Task: estimate the PBE+D3(BJ) result for the Sb(Se) defect in trigonal Mo2S3Se (No. 156) (1 of 4 replaced).
Answer: lattice constant a 3.179 Å, lattice constant c 12.34 Å, mean distance from the doped site to its 3 nearest neighbours 2.773 Å and change in volume per atom 0.874 %

Q: What does GGA-PBEsol give for the (11-20) surface of Bh CoPt (P-6m2) (8.0 Å film)?
A: The surface energy is 2.5 J/m2.

Task: estimate the r²SCAN result for a film with its surfaces parallel to the (001) planes of TaC (≈11 Å thick, Ta → Nb substitution at the outermost Ta sites).
Answer: work function 3.5 eV

Task: estimate the HSE result for WSeTe (P-6m2).
Answer: computed widest gap near the Fermi level 0.903 eV and computed gap between filled and empty levels 0.903 eV